DFT results

1. Rh4Sn5 in Fmmm: DFT-r2SCAN density of states within about 0.4 eV of the Fermi energy 0.384 states/eV per atom
2. Mg2MnO6Pb in R3, Sb-for-Mg substitution (site 1 of 2), 1 in every 8 substituted: AM05 (remark: doubtful: the moment doesn't fit the electron count, so bands are partly filled on this k-mesh) total spin moment per cell 11.11 μ_B, largest local magnetic moment (spin contribution) 2.554 μ_B
3. PoZr (10-10) surface in P6_3/mmc, 9.8 Å thick film: r²SCAN+SOC work function Φ 3.6 eV
4. AsO2 in Pnma, sheet, 1 layer: rev-vdW-DF2 IP 8.8 eV
5. Hf3NZn3 in Fd-3m, Zr-for-Hf substitution, 1 in every 12 substituted: DFT-r2SCAN cell length a 11.95 Å, average distance from the dopant site to its 2 nearest neighbors 2.268 Å, change in average atomic volume 0.301 %
6. Cu2Al2TeSeS2 in P1: DFT-r2SCAN CBM effective mass 0.23 m0
7. F6RuTl (11-20) surface in R-3m, 3.9 Å thick film: DFT-HSE06 largest local magnetic moment (spin contribution) 1.896 μ_B
8. Ba2BO3Br in P-3m1, Ge substituting for B, 1 in 6: DFT-PBEsol total spin moment per cell 1 μ_B, largest local magnetic moment (spin contribution) 0.088 μ_B
9. GeSi5 in Pmn2_1: HSEsol calculated direct gap E_g,dir 1.140 eV
10. CaZnAsCl in R-3m, sheet, 2 layers: r²SCAN+D3(BJ) IP 5.1 eV
11. CuMg2Y2 (100) surface in Ibam, 12.7 Å thick film: DFT (LDA) density of states within about 0.2 eV of the Fermi energy 0.935 states/eV per atom
12. Ta2Si (ditantalum silicide) in I4/mcm, Cu-for-Si substitution, 1 in every 8 substituted: DFT-HSE06 substitutional energy 1.6 eV